Computed values

HSE06 on r²SCAN+rVV10 geometries gives an interstitial O at the 180° domain wall on (010) in polar orthorhombic (Pca21) HfO2 (no sign change of the tetragonal X_2⁻ mode, polar layers in register, net charge -2, defect at fractional position (0, 0, 0.5) of the nonpolar parent, wall area 53 Å² per defect, wall migration by the shift-inside path (O stays in its cation tetrahedron)) (remark: not checked against measurements; the defect partly reverses its neighbours; the defect changes its form as the wall passes; a layer can be half reversed, so the wall's places are only nominal; the extra O can hold its layer partly reversed; the wall slides freely from some places; uncorrected for its images' field, which can attract the wall) an overall activation energy for the domain wall to cross the defect, easier direction of 0.578 eV and an overall activation energy for the domain wall to cross the defect, harder direction of 0.578 eV.
r²SCAN+rVV10 gives m-phase HfO2 (P21/c) with a silicon content of 6.25% of all cations (in-plane lattice fixed to the polar phase's (111) plane at 0% biaxial strain, most stable orientation of this phase, one Hf30Si2O64 special quasirandom structure) (remark: the monoclinic phase is strongly distorted) a mean atomic charge of Si from Bader analysis of 3.30 e, a mean atomic charge of Hf from Bader analysis of 2.73 e and a mean atomic charge of O from Bader analysis of -1.38 e.
ωB97M-V/SMD//B3LYP-D4 gives the second transition state in the aqueous oxidation of the Si-H bond of SiH(GeH3)F-H (a cluster model of SiGe) by peracetic acid (3 further explicit waters, etchant at 1 mol/L, multistep oxidation; at this point: H-O forms, Si-H breaks, O-O breaks and H transfer) a Si(central)–H(leaving) Wiberg index of 0.62, a partial charge on the central Si from IAO population analysis of 1.05 e and a net atomic charge of the leaving H from IAO population analysis of -0.19 e.
PBE0-D3(BJ)/SMD//B3LYP-D4 with 12 explicit outer waters predicts that the aqueous equilibrium C10H17N2O8⁺ ⇌ C10H16N2O8 + H⁺ (ligand, in any protonation state: ethylenediaminetetraacetate) (remark: the method's mean absolute error on like measurements is 1.6 log units) has a pKa (25 °C) of 2.3.